First-principles data

With rev-vdW-DF2//r2SCAN+rVV10, we obtain for the reaction BH3(g) + H* → BH2* + H2(g) (exchange with a surface group; the two bonds swap partners) at a surface Si atom that is rebonded to a step on H-covered Si(001)-2×1 with rebonded SB steps (lateral cell area of 4.73 nm²) (remark: not checked against measurements) an adsorption energy before reaction (negative if bound) of -0.80 eV.
With ωB97M-V//r2SCAN+rVV10, we obtain for the etch step (*O)3SiF + HF(g) → (*O)2SiF2 + *OH (HF breaking the Si-O back bond) on amorphous SiO2 with 4.1 OH per nm² (at a site where one Si atom starts bonded to F at 1.58, O at 1.60, O at 1.61, O at 1.63 Å, 1.45 nm² cell) (remark: not checked against measurements; one patch of a glass that a learned potential made; one site of one small amorphous model; the reference surface relaxed to a lower form; the surface is metastable, as it has a lower form) an adsorption energy before reaction (negative if bound) of -0.44 eV and a reaction energy (from the separated reactants to the product) of -1.32 eV.